DFT results

r²SCAN-D4//ωB97X-D3(BJ) gives the gas-phase dissociative ionization e⁻ + HfCl3(OMe) → HfCl3 + OCH3⁺ (rearranged) + 2 e⁻ (remark: not checked against measurements) a thermochemical threshold energy at 0 K of 12.62 eV.

PBE0-D3(BJ)//ωB97X-D3(BJ) predicts that the gas-phase dissociative ionization e⁻ + NHEt → MeCH=NH⁺ + H + 2 e⁻ (parent molecule: ethylaminyl radical) (remark: not checked against measurements) has a thermochemical threshold energy at 0 K of 10.46 eV.

ωB97M-V//ωB97X-D3(BJ) predicts that the dissociative ionization channel e⁻ + [MgF2]2(g) → MgF2⁺(g) + MgF2(g) + 2 e⁻ (remark: not checked against measurements) has a thermochemical threshold energy at 0 K of 15.15 eV.

CCSD(T)//ωB97X-D3(BJ) predicts that the gas-phase dissociative electron attachment e⁻ + Mo(NMe2) → Mo + NMe2⁻ (remark: not checked against measurements) has a thermochemical threshold energy at 0 K of 1.73 eV.

PBE0-D3(BJ)//ωB97X-D3(BJ) gives the gas-phase EI fragmentation pathway MoO2Cl2 + e⁻ → MoOCl2 + O⁺ + 2e⁻ (remark: not checked against measurements) a thermochemical threshold energy at 0 K of 19.68 eV.

CCSD(T)//ωB97X-D3(BJ) gives the gas-phase dissociative ionization e⁻ + EtPO3H2 → CH2P(O)(OH)2⁺ (rearranged) + CH3 + 2 e⁻ (parent molecule: ethylphosphonic acid) (remark: not checked against measurements) a thermochemical threshold energy at 0 K of 12.08 eV.

r²SCAN-D4//ωB97X-D3(BJ) predicts that the gas-phase dissociative ionization e⁻ + AlH2(SiH3) → AlH2⁺ + SiH3 + 2 e⁻ (remark: not checked against measurements) has a thermochemical threshold energy at 0 K of 10.02 eV.

r²SCAN-D4//ωB97X-D3(BJ) predicts that the gas-phase electron-impact dissociative ionization NiPr + e⁻ → CH3⁺ + CH3CHN + 2e⁻ (parent molecule: isopropylnitrene) (remark: not checked against measurements) has a thermochemical threshold energy at 0 K of 10.89 eV.

B2GP-PLYP-D3(BJ)//ωB97X-D3(BJ) predicts that the polar dissociation of an isolated Co(SiH3)(CO)3 molecule to Co(CO)3⁺ and SiH3⁻ by electron impact (remark: not checked against measurements; the double hybrid and the other functionals disagree) has a thermochemical threshold energy at 0 K of 9.88 eV.

PBE0-D3(BJ)//ωB97X-D3(BJ) gives dissociative electron attachment to gas-phase VOBr3 yielding O⁻ and VBr3 (remark: not checked against measurements; the double hybrid and the other functionals disagree) a thermochemical threshold energy at 0 K of 3.89 eV.

B2GP-PLYP-D3(BJ)//ωB97X-D3(BJ) gives the gas-phase dissociative ionization e⁻ + MoO2Cl(NMe2) → MoO2Cl + NMe2⁺ + 2 e⁻ (remark: not checked against measurements; a ground state's spin is unsure; the ion is taken intact, though it has a lower isomer) a thermochemical threshold energy at 0 K of 12.70 eV.

B2GP-PLYP-D3(BJ)//ωB97X-D3(BJ) predicts that the gas-phase dissociative electron attachment e⁻ + NiCp(allyl) → Ni(allyl)⁻ + Cp (remark: not checked against measurements) has a thermochemical threshold energy at 0 K of 3.64 eV.

PBE0-D3(BJ)//ωB97X-D3(BJ) predicts that the production of OH⁻ plus TiF(OH) by dissociative attachment of a free electron to vapor-phase TiF(OH)2 (remark: not checked against measurements) has a thermochemical threshold energy at 0 K of 3.44 eV.

ωB97M-V//ωB97X-D3(BJ) predicts that the gas-phase dissociative ionization e⁻ + HfCpMe3 → HfMe3⁺ + Cp + 2 e⁻ (remark: not checked against measurements) has a thermochemical threshold energy at 0 K of 10.98 eV.

r²SCAN-D4//ωB97X-D3(BJ) gives the gas-phase dissociative electron attachment e⁻ + InMe2(NSi2H6) → InMe2⁻ + NSi2H6 (remark: not checked against measurements) a thermochemical threshold energy at 0 K of 2.26 eV.

PBE0-D3(BJ)//ωB97X-D3(BJ) predicts that the reaction ScCl3(g) + e⁻ → ScCl2⁺(g) + Cl(g) + 2e⁻ (remark: not checked against measurements) has a thermochemical threshold energy at 0 K of 12.21 eV.